Yb-doped polar orthorhombic Hf0.5Zr0.5O2 (Pca2₁) with Yb on 12.5% of cation sites and charge-compensating vacancies on 3.12% of O sites, stress-free, one quasi-random Hf14Zr14Yb4O62 cell, uniform polarization reversal with the polar and spacer layers swapping roles | HSE06 on r²SCAN+rVV10 geometries (remark: not checked against measurements) | polarisation switching barrier: 38.0 meV per formula unit
polar o-HfO2 with 3.12% of the cations replaced by Te, stress-free, one quasi-random Hf31TeO64 cell, uniform polarization reversal with oxygen crossing the cation planes, through Pbcm | DFT (r2SCAN) (remark: not checked against measurements) | polarisation switching barrier: 184.7 meV per formula unit | E_reversed − E_initial (dopants fixed in place): 0.0 meV per formula unit | Ps = ΔP/2 along the c axis: 71.0 μC/cm²